First-principles data

r2SCAN gives N at the Σ19 (116)[1-10] symmetric tilt grain boundary in bcc W (most stable site, one solute atom per 0.62 nm²) a closest N-W separation at the solute atom of 2.05 Å, a Bader charge of solute N of -1.53 e and a Voronoi cell volume of the N solute of 11.9 Å³.